* initially clean W(110) with 4.7 O atoms added per nm², recoil ejection of WO2 from the surface, kick along the outward normal to the group WO2 as a whole with ligands that it shared with its neighbours, which has 10 W-W and 4 O-W bonds to the surface and whose W lies 1.15 Å below the highest atom, 0.85 nm² cell at 0 K: r²SCAN molecular dynamics (remark: not checked against measurements) estimated outward kinetic energy Ek retained by the tungsten atom after ejection by a recoil of 14.04 eV 0.13 eV, estimated outward kinetic energy Ek retained by the tungsten atom after ejection by a recoil of 14.29 eV 0.56 eV, estimated outward kinetic energy Ek retained by the tungsten atom after ejection by a recoil of 15.34 eV 1.91 eV, estimated outward kinetic energy Ek retained by the tungsten atom after ejection by a recoil of 23.57 eV 8.60 eV
* MgZnO2 [Pmc21], Si on O's site, an ordered alloy, on the 2a site with 2 Mg + 2 Zn neighbours at a mean 1.98 Å: r²SCAN with HSE06 band edges (remark: an unsure finite-size correction; a charge may not be stable; the host's gap may be too narrow; the carriers probably lie mostly on the host's atoms) (+4/+3) defect level above the top of the valence band 2.51 eV, (+4/+3) defect level below the bottom of the conduction band 1.35 eV
* amorphous phase of Ga2O3, reaction Ga-O + NH3 → Ga-NH2 + H-O of one molecule with one Ga-O bond, at one 1.88 Å bond picked as typical, with the attacked Ga bonded to 4 O, and the leaving O to 3 Ga at angles of 123° and 136° to the bond: rev-vdW-DF2 on r²SCAN+rVV10 geometries (remark: barely checked against measurements; a learned potential made the glass; other bonds change too; probably about 0.2 eV too low, to judge by coupled cluster on molecules; the search is unsure in glasses with a metal; includes the molecule's move from another atom, where it may react more easily; the attacked bond doesn't fully break) reaction barrier measured from the molecule's most stable state beside the bond 1.31 eV
* hexagonal Ti2AlN [P63/mmc, hexagonal], vacancy-mediated Hf diffusion, on Al's site, paired with a vacancy of Al: optB86b-vdW on r²SCAN geometries (remark: the same calculation in r2SCAN missed its lab check; an upper bound) activation energy of diffusion at a fixed vacancy concentration 0.75 eV
* Ge_2Si≡Ge• near SiO2 on relaxed Si0.25Ge0.75(001), 0.5 Å into the Si0.25Ge0.75 from interface 2, total charge 0, reaction: Ge• + H2O → Ge-OH + H: HISS + transition-state theory with a kT/h prefactor (remark: one path at one site in one model; the released atom ends up bonded, not free; an end point may not be fully relaxed; more than one step, with one saddle converged; not checked against measurements) log10 of the zero-point-energy-corrected forward reaction frequency in Hz (s⁻¹) at 125 °C -10.3, log10 of the zero-point-energy-corrected forward reaction frequency in Hz (s⁻¹) at 400 °C -0.6
* Pd2Si [P-62m], Hf migration by the vacancy mechanism, on Pd's site, paired with a vacancy of Pd: r2SCAN meta-GGA (remark: not checked against measurements; the whole cell distorts, so it may depend on the cell's size) solute–vacancy binding enthalpy at 0 K (positive when the pair is bound) 0.10 eV
* monoclinic ZrO2, Ti replacing Zr, net spin 0 μB at charge 0 and 1 μB at charge -1: HISS (remark: the host also self-traps holes; such values missed their lab check) spectral width of the emission at T = 0 K (h⁺ capture, initial q = -1) 0.60 eV
* perovskite SrZrO3 with 6 Hf for Zr in 8 formula units, one quasi-random cell, stress-free, space group P21/m, pseudocubic axes a ≤ b ≤ c, single domain at 0 K and fixed strain: r²SCAN+rVV10 with PBEsol's Born charges and ε∞ (remark: not checked against measurements) relative permittivity εr in the a direction from the D–E chord between ±1 MV/cm 29.8, P_ind along a at 1 MV/cm 2.55 μC cm⁻², stored energy density at 1 MV/cm along a 1.27 J/cm³
* clean (111) surface of iridium, band of the Ir-O stretch of O bonded to Ir and Mo (mixed with the Mo-Cl stretch of Cl bonded to Ir and Mo; one mode per cell) at the reacting site after the step MoO2Cl2 → MoOCl2* + O*, 1.0 nm² cell: rev-vdW-DF2 (remark: such values missed their lab check in r2SCAN+rVV10; the product may have lower forms) harmonic vibrational frequency 300 cm^-1
* amorphous multicomponent oxide with In, Ga and Zn cations in a mole ratio of 1:4:1, O atom (bonded to 1 In and 2 Ga at 1.81 to 2.08 Å), defect-free, quenched sample 6: r2SCAN meta-GGA (remark: such values missed their lab check; a learned potential made the glass) ¹⁷O QCC (C_Q) 4.47 MHz, electric field gradient asymmetry parameter 0.51
* cubic NiSi2 [Fm-3m, cubic], vacancy-mediated Co diffusion, starting from Co on Si's site and a vacancy of Si, whose lowest pair has Co moved to Ni's site: RPBE on r²SCAN geometries (remark: not checked against measurements; an upper bound; activation energies built on it missed their lab check) barrier to long-range 3D migration 1.98 eV, highest transition-state energy among the impurity hops, referenced to the ground-state impurity–vacancy complex 1.23 eV
* (100)-oriented AgCl surface, reaction Ag* + Cl* + THF(g) → Ag vacancy + AgCl(THF)(g) at a top Ag atom (originally bonded to 4 Cl), 1.81 nm² cell: RPBE//r²SCAN+rVV10 (remark: not checked against measurements; the whole slab distorted, so it may not be the real surface) overall reaction energy per atom removed 0.30 eV
* a-InZnO (In:Zn = 1:5), O atom (neighbours Zn at 1.91 Å (which has 2 O), Zn at 2.00 Å (4 O), Zn at 2.09 Å (4 O), In at 2.24 Å (6 O); 2.84 Å from the defect) at an O vacancy (charge 0; the missing O was bonded to 1 In and 3 Zn; nearest metals Zn at 1.3 Å, Zn at 1.5 Å, Zn at 2.1 Å, In at 2.6 Å and In at 3.4 Å): LAK with a full core hole on r²SCAN geometries (remark: such values missed their lab check; a learned potential made the glass; includes a lasting rearrangement of the glass) E_onset(with defect) − E_onset(without defect) for the same atom's O K-edge absorption -0.14 eV, change in oxygen K-edge X-ray absorption centroid energy from that of the same atom without the defect -0.17 eV
* gaseous Mo(C2Me2)(CO)5⁺, doublet, cation of: (2-butyne)pentacarbonylmolybdenum: ωB97X-D3(BJ) vibrational zero-point energy 3.484 eV
* rutile TiO2 [P42/mnm, tetragonal], Ta replacing Ti, charge 0, spin 1/2, about C2v symmetry, nucleus: O with 3 Ti at 1.86 to 2.03 Å, 2.03 Å from the atom with the most spin, mean of 2 alike, the lower in isotropic coupling's size of 2 such: DD-PBE0 on HSE06 geometries (remark: the defect's images may have set the spin's place; the sign means little, as η is near 1) e²qQ/h for ¹⁷O 1.13 MHz
* tetragonal SrTiO3 [I4/mcm, tetragonal], Ni replacing Ti, charge -1, spin 1/2, about C1 symmetry, nucleus: O with 1 Ti at 1.84 Å, 1 Ni at 2.05 Å and 4 Sr at 2.66 to 2.76 Å, 2.05 Å from the atom with the most spin, mean of 2 alike: DD-PBE0 on HSE06 geometries (remark: some of the distortion may be the host's own) ¹⁷O A_iso -64.5 MHz, axial component of the ¹⁷O hyperfine tensor, (A∥ − A_iso)/2 -12.5 MHz, e²qQ/h for ¹⁷O -1.58 MHz, N↑ − N↓ in the atom's Voronoi cell 0.072 electrons
* β-Si3N4(0001) with 6.0 NH2 and 6.0 NH per nm², etch step (*N)SiF3 + HCl(g) + NH3(g) → *NH + NH3(g) + SiClF3(g) (HCl breaking the last Si-N back bond, with NH3 as the proton's relay; once the site has reacted with 2 HF), 1.50 nm² cell: rev-vdW-DF2//r²SCAN+rVV10 (remark: not checked against measurements; a proton is already shared or passed in the adsorbed state) total binding energy of the two coadsorbed reactants relative to the free molecules and surface (negative if bound) -1.71 eV
* amorphous-phase GaF3, reaction Ga(Me2amd)2* + F* + H(Me2amd)(g) → Ga(Me2amd)3* + HF(g) (Me2amd = N,N'-dimethylacetamidinate) at a top Ga atom (originally bonded to 5 F), 1.39 nm² cell: ωB97M-V//r²SCAN+rVV10 (remark: not checked against measurements; a state may be metastable; crowded by its periodic images; one site of one small amorphous model) reaction energy of the ligand's uptake 0.16 eV
* zinc blende GaAs [F-43m, cubic], vacancy–B complex (Va_Ga–B_Ga), charge -1, spin 1, about Cs symmetry, nucleus: As with 4 Ga at 2.45 to 2.48 Å, 6.87 Å from the atom with the most spin, mean of 2 alike: r²SCAN on HSE06 geometries eQV_zz/h at the ⁷⁵As nucleus 13.0 MHz, N↑ − N↓ in the atom's Voronoi cell 0.043 electrons
* fully OH-capped 4H-SiC(0001) surface, one OH per topmost Si, ordered monolayer of the aminosilane C15H36N2Si (O-H* + R-SiMe2(NMe2) → O-SiMe2R* + HNMe2, R = 11-aminoundecyl), 2.04 molecules per nm², 1 per cell: rev-vdW-DF2 (remark: not checked against measurements; on the hexagonally stacked one of this polytype's two terraces) energy change per molecule on reaction of the gas with the uncoated surface (negative if energy is released) -1.14 eV, grafting energy per unit area from the vapour onto the ungrafted surface (negative = favourable) -2.3 eV/nm²
* amorphous SiO2 with 4.1 OH per nm², band of the Si-O stretch of OH bonded to Si (the 2nd highest in wavenumber of 3 such; 2 modes per cell) at the reacting site before the step O-H* + O-SiMe2(NMe2)* → (O)2SiMe2* + HNMe2 (earlier: SiMe2(NMe2)2 binds at O-H and loses NMe2 as HNMe2), 1.5 nm² cell: DFT (PBEsol) (remark: not checked against measurements; one small patch, and a learned potential made the glass) infrared intensity per cell for polarization perpendicular to the surface 120 km/mol
* trigonal W2C [P-31m, trigonal], Sb impurity, rich limits set by the pure elements or spontaneous vacancies, ignoring other compounds: RPBE on r²SCAN geometries (remark: the same calculation in r2SCAN missed its lab check; this route is in doubt) equilibrium activation energy Q for diffusion via W vacancies in the W-rich limit, measured from its lowest-energy site 3.27 eV, equilibrium activation energy for diffusion by the W vacancy mechanism, relative to its most stable site (C-rich limit) 3.22 eV
* zinc blende ZnSe [F-43m, cubic], vacancy–vacancy complex (Va_Se–Va_Se), in its lowest form at each charge: r2SCAN meta-GGA (remark: not checked against measurements) relaxation volume in charge state +2 with the Fermi level at the valence band maximum 6.5 Å³, ΔV_rel (q = +2, EF = EC) 27.5 Å³, min. slope of formation energy vs. (001) biaxial tensile strain across orientational variants of the defect, q = +2, EF = VBM -65 meV/%, biaxial strain coefficient of the defect formation energy ((001) plane, tensile positive), highest value over all orientations, charge state +2, Fermi energy at the valence-band edge 19 meV/%, minimum ∂E_form/∂ε over orientations, uniaxial tension along [110] with lateral relaxation, charge state +2, Fermi level at Ev -34 meV/%, strain coefficient of the formation energy (tension positive) for uniaxial loading along [110] with free lateral relaxation, most positive over orientations, charge +2, Fermi level at EV 46 meV/%
* pristine (100) facet of MgO, one impact of a neutral 50 eV Ar atom, incident along the normal, on a line that passes 1.09 Å from O at the top and 1.11 Å from Mg at the top, slab at 0 K, depths below the host's highest atom, negative above it: r²SCAN molecular dynamics (remark: the total energy wasn't well conserved; one trajectory, not a mean) kinetic energy (KE) of the bombarding particle after 0.8 fs 50.04 eV, kinetic energy (KE) of the bombarding particle after 5 fs 50.05 eV, kinetic energy (KE) of the bombarding particle after 9.2 fs 49.85 eV, kinetic energy (KE) of the bombarding particle after 13.4 fs 48.25 eV, kinetic energy (KE) of the bombarding particle after 17.8 fs 39.56 eV, kinetic energy (KE) of the bombarding particle after 21.9 fs 22.53 eV